Computed values

[r²SCAN] InHfSbO₆ in P3̄1c, at 300 K: frequency at which the normalised accumulated lattice thermal conductivity for 100 nm crystallites reaches 50% = 84 cm⁻¹, frequency at which the normalised accumulated lattice thermal conductivity for 100 nm crystallites reaches 90% = 282 cm⁻¹
[r²SCAN] Mg₂SiO₄ in Cmc2₁: constant-volume specific heat capacity at 298 K = 0.830 J/g·K
[r2SCAN+SOC] Ag₃Ga₃SiSe₈ in P4̄: σ/τ (undoped, 900 K) = 0.00094 ×10¹⁸ per Ω m s
[r2SCAN+rVV10 and r2SCAN] ZnGaAlTe₂Se₂ in P1 (remark: signs depend on the cell's orientation): piezo constant e11 = 0.05 C/m2, piezo constant e12 = 0.02 C/m2, piezo constant e13 = 0.01 C/m2, piezo constant e14 = -0.05 C/m2, piezo constant e15 = 0.02 C/m2, piezo constant e16 = -0.01 C/m2
[r2SCAN+SOC] InTe (indium telluride) in R3̄m, p-type conduction (remark: The undoped crystal's own electrons and holes change the coefficient by 10 μV/K or more up to 10¹⁸ per cm³ at 600 K and up to 10¹⁹ at 900 K, and the second set's often at heavier doping and lower temperature too. Those values hang on the gap, and on giving electrons and holes the same relaxation time. r2SCAN usually makes a gap too narrow. HSE06 gives these bands a gap of 0.84 eV): maximum PF/τ at 300 K = 3.4 ×10¹⁰ W/(m K² s), maximum PF/τ at 600 K = 8.9 ×10¹⁰ W/(m K² s), maximum PF/τ at 900 K = 15 ×10¹⁰ W/(m K² s)
[r2SCAN+SOC] Al₂SnO(BO₃)₂ in R32, p-type conduction (remark: The holes are so heavy that they may hop rather than move in bands, which the calculation assumes): 600 K Seebeck coefficient when doped to 1e+18 carriers per cubic centimeter = 820 uV/K, 600 K Seebeck coefficient when doped to 1e+19 carriers per cubic centimeter = 622 uV/K, 600 K Seebeck coefficient when doped to 1e+20 carriers per cubic centimeter = 423 uV/K, 600 K Seebeck coefficient when doped to 1e+21 carriers per cubic centimeter = 221 uV/K
[r²SCAN] Nb₂O₅ (niobium oxide) in P2₁2₁2₁: frequency of the strongest Raman-active phonon = 715 cm⁻¹, area percentage of the strongest Raman peak = 23, Raman scattering efficiency of the most intense mode = 670 ×10⁻⁹ per cm per sr, combined scattering efficiency of all Raman-active modes = 3000 ×10⁻⁹ per cm per sr, directionally averaged high-frequency permittivity = 4.55
[r2SCAN+U] Ba₂CaCr₂O₆ (barium calcium chromium oxide) in I4/mmm, at 600 K: κ_lat (a axis) = 3.8 W/(m·K), LTC along the b-axis = 3.8 W/(m·K), κ_lat (c axis) = 1.6 W/(m·K)
[HSE] Cs₂Sn(IO₃)₆ in R3̄: high-frequency dielectric constant ε_∞ = 3.43, refractive index (RI) = 1.85, n_max − n_min = 0.027, reflectivity below the band gap = 0.089, electronic polarisability = 50.5 Å³ per formula unit
[r²SCAN] Cu₂O₃ (copper oxide) in R3̄c, at 300 K: κ_lat (a axis) = 27 W/(m·K), LTC along the b-axis = 27 W/(m·K), κ_lat (c axis) = 31 W/(m·K)
[HSE] BaSrSn₂Se₄ (barium strontium tin selenide) in P2/m: high-frequency dielectric constant ε_∞ = 8.17, refractive index (RI) = 2.86, n_max − n_min = 0.243, reflectivity below the band gap = 0.232, electronic polarisability = 40.9 Å³ per formula unit
[r2SCAN+U and HSE06] Co₂(TeO₃)F₂ in Pnma: ε_s = 8